Q: What does r2SCAN give for Ga5N3O3 [Pmm2] (remark: doubtful)?
A: The harmonic mean of the directional hole effective masses is 2.445 m_0.